DFT results

compound  space group  system  theory  IP [eV]
orthorhombic ordered Mg0.25Cd0.75O  Amm2, #38  (010)-oriented surface, 13.0 Å thick film  PBE0@PBE  7.06